First-principles data

| Formula | Space group | System | Method | Remark | Result |
|---|---|---|---|---|---|
| gaseous AsO(OH)2 | - | name: dihydroxooxoarsenic | ωB97M-V without VV10//ωB97X-D3(BJ) | - | dipole moment 2.68 D |
| gaseous HfI | - | name: hafnium monoiodide | CCSD(T)//ωB97X-D3(BJ) | not checked against measurements; includes a large, rough spin-orbit shift | vertical ionization energy 6.91 eV; adiabatic ionization energy 6.88 eV |
| O$_3$ on hydroxylated wz-ZnO(10-10) (3.0 terminal OH, 3.0 bridging OH, 3.0 H$_2$O per nm²) | - | molecular adsorption, coverage 0.75 nm⁻² | HSE06-D3//r2SCAN+rVV10 | not checked against measurements; the gap nearly closes, so it's sensitive to the cell and method | adsorption energy (negative if bound) -0.10 eV |
| the third transition state in the aqueous cleavage of the Si-Si bond of SiH(OH)-SiH2 in the ring SiH(OH)(SiH2)4 (a cluster model of amorphous silicon) by HF | - | 3 further explicit waters, etchant at 1 mol/L, associative path; at this point: H transfer | ωB97M-V/SMD//B3LYP-D4 | - | intrinsic atomic orbital charge on the central Si 1.27 e; intrinsic atomic orbital charge on the leaving Si -0.18 e |
| N(CH$_3$)$_3$* + O* → CH$_3$N(CH$_2$)CH$_3$* + OH* on Mo(110) | - | - | harmonic transition-state theory on rev-vdW-DF2 | this method missed its lab check on barriers | log10 of the forward rate constant in s⁻¹ (200 °C, per site at unit coverages) -1.1; log10 of the forward rate constant in s⁻¹ (300 °C, per site at unit coverages) 1.2; log10 of the forward rate constant in s⁻¹ (400 °C, per site at unit coverages) 2.9; log10 of the backward rate constant in s⁻¹ (300 °C, per site at unit coverages) 4.4 |
| single W vacancy at the bcc-W(310) surface | - | bulk-truncated surface | RPBE + transition-state theory with r2SCAN vibrations | the same calculation in r2SCAN missed its lab check on pure metals' adatoms | log10 of the defect's own diffusion coefficient in cm²/s at 300 °C (along [001]) -19.0; log10 of the surface mass-transport diffusivity δD in cm³/s at 100 °C (along [001]) -39.4; log10 of the surface mass-transport diffusivity δD in cm³/s at 300 °C (along [001]) -29.2; log10 of the surface mass-transport diffusivity δD in cm³/s at 400 °C (along [001]) -26.3 |
| free-standing (011) slab of polar orthorhombic (Pca21) HfO$_2$ with 12 cation layers | - | polar axis: c, supercell: 1×2, negative-to-positive face transfer: 1 O²⁻ per 74 Å² | r2SCAN+rVV10 | not checked against measurements | spacing between cation layers 7 and 8 (counted from the polarization's positive face) 1.769 Å; spacing between cation layers 8 and 9 (counted from the polarization's positive face) 1.790 Å; spacing between cation layers 9 and 10 (counted from the polarization's positive face) 1.755 Å; spacing between cation layers 10 and 11 (counted from the polarization's positive face) 1.865 Å; spacing between cation layers 11 and 12 (counted from the polarization's positive face) 1.605 Å |
| L12 LaSn3 | Pm-3m | - | DFT-PBEsol | not checked against measurements; the lattice has imaginary phonons at 295 K in one or more functionals | Fermi surface area summed over both spins 32.9 Å⁻²; mean Fermi velocity 9.47 ×10⁵ m/s; density of states at the Fermi level 0.666 states/(eV atom) |